Simulation summary

Q: What does rev-vdW-DF2 give for C adatom on Mo(110) precovered with 7.1 CO per nm² (slab cell with a surface area of 1.12 nm²) (remark: the layer rearranges into a higher form than its reference, and a lower one may exist)?
A: The sum of net atomic Bader charges over the adsorbate is -1.35 e, the adsorption-induced work function change is -0.21 eV and the highest harmonic wavenumber of the adsorbate is 812 cm⁻¹.

Task: estimate the harmonic transition-state theory on rev-vdW-DF2 result for the reaction SiCl4* → SiCl3* + Cl* on W(110) (remark: this method missed its lab check on barriers; the saddle is mainly another motion than the bond's breaking).
Answer: log10(k1/s⁻¹), forward step, T = 200 °C 11.7, log10(k1/s⁻¹), forward step, T = 300 °C 11.8, log10(k1/s⁻¹), forward step, T = 400 °C 11.9, lg(k_rev/s⁻¹) at 300 °C, site-normalised, unit coverages -11.3 and log10 of the reaction probability per gas-surface collision at 300 °C -0.1

Q: What does r2SCAN+rVV10 give for a t-Hf0.5Zr0.5O2 (001) slab in vacuum (P42/nmc, 4 cation layers) (3.6 x 3.6 x 5.2 Å reference cell for hkl, interleaved Hf and Zr planes, top and bottom surfaces each with 2 H2O adsorbed per 26 Å² cell) (remark: not checked against measurements; it may have no barrier to the lower form; sensitive to the arrangement of H; only metastable)?
A: The (d_1,2 − d_bulk)/d_bulk for cation planes numbered from the face with higher E_vac is -1.7 %, the (d_2,3 − d_bulk)/d_bulk for cation planes numbered from the face with higher E_vac is -1.9 % and the (d_3,4 − d_bulk)/d_bulk for cation planes numbered from the face with higher E_vac is -1.5 %.

Task: estimate the BEEF-vdW on rescaled rev-vdW-DF2 geometries result for Si-terminated tetragonal MoSi2(112) with one Mo atom 1.1 Å below the surface replaced by H (H sits at the side of the vacancy, whose formation is included) (remark: the same calculation in rev-vdW-DF2 missed its lab check on pure metals; metastable, as the impurity lies lower away from the site).
Answer: substitution energy (H taken from gaseous ½ H2, Mo returned to solid Mo) 3.16 eV and impurity segregation energy, E(this site) − E(same site type 5.0 Å deep) -1.08 eV

Q: What does r2SCAN-D4/SMD//B3LYP-D4 give for aqueous-phase Si–N bond cleavage by H2O in the silicon nitride model cluster Si(OH)3-NH2 (1 further explicit water, in pure water, associative path) (remark: this method missed its lab check; the change with temperature is unreliable; ωB97M-V's Si-N barriers are far below those from measured etch rates)?
A: The lg(k/s⁻¹) per bond from Eyring theory in pure H2O at 80 °C is 4.4 and the lg(k/s⁻¹) per bond from Eyring theory in pure H2O at 160 °C is 4.4.

Task: estimate the LAK on r2SCAN geometries result for Si3Ge (P-4m2) with P on 3.12% of the Ge sites (3.8×10²⁰ cm⁻³) (ordered alloy, periodic array of neutral dopants, at the undoped r2SCAN lattice, no spin-orbit coupling) (remark: not checked against measurements).
Answer: energy of the conduction valley at 0.33 of the way from Γ to Z relative to the band edge (undoped host) 0.156 eV and change on doping in the energy of the conduction valley at 0.33 of the way from Γ to Z relative to the band edge 0.026 eV

Task: estimate the rev-vdW-DF2 result for H at a subsurface interstitial site of Cu(110) (1.8 H/nm², most stable site at depth ≤ 2.15 Å) (remark: this method missed its lab check on pure metals).
Answer: incorporation energy of H with μ_H = ½ E(H2) (gas-phase molecule, negative if exothermic) 0.45 eV and energy relative to the adsorbed state H* 0.53 eV

Q: What does HSE06-D3(BJ)//r2SCAN+rVV10 give for the reaction [C4H9O3P]H* + MoCl5 → [C4H9O3P]MoCl4* + HCl at a full inhibitor layer of butylphosphonic acid (bound by BuPO3H2 + OH* → PC4H10O3* + H2O; 5.4 per nm²), less one molecule per cell, on amorphous Al2O3 surface bearing 7.2 OH groups per nm² (in-plane cell area 1.11 nm²) (remark: not checked against measurements; a chelated product may be lower; one patch of a glass that a learned potential made; the reference layer relaxed to a lower form; the slab has a lower form)?
A: The reaction energy from the separated reactants to the separated products is -0.72 eV.

Task: estimate the r²SCAN result for substitutional F on the O site in amorphous Ga-Zn-O (Ga:Zn = 2:1) (charge -1, as a fluoride ion, with two electrons trapped near it, with F bonded to Ga at 1.80 Å, Ga at 2.17 Å) (remark: a learned potential made the glass).
Answer: highest harmonic LVM wavenumber of the defect in a rigid host 523 cm⁻¹ and Bader charge q_Bader of that F -0.78 e

Q: What does CCSD(T)//ωB97X-D3(BJ) give for the gas-phase dissociative electron attachment e⁻ + BF3(OMe2) → BF2(OMe2) + F⁻ (remark: not checked against measurements)?
A: The Eth (thermochemical, 0 K) is 4.11 eV.

Task: estimate the ωB97M-V/SMD//B3LYP-D4 result for aqueous-phase Si–N bond cleavage by H2O in the silicon nitride model cluster Si(NH2)2F-NHSiH3 (1 further explicit water, in pure water, associative path) (remark: this method missed its lab check; ωB97M-V's Si-N barriers are far below those from measured etch rates).
Answer: effective activation Gibbs energy at 25 °C (maximum rise above the lowest preceding minimum, reactants included) 74.1 kJ mol⁻¹ and lg(k/s⁻¹) per bond from Eyring theory in pure H2O at 25 °C -0.2

Task: estimate the RPBE//rev-vdW-DF2 result for AlFI3 on the mixed aluminum/rhodium-terminated RhAl (110) surface (remark: the same calculation in rev-vdW-DF2 missed its lab check; an adsorbate has partly split; some starts fell apart, so it may be short-lived).
Answer: energy of formation from Al(s), HF(g), HI(g) and H2(g) -5.92 eV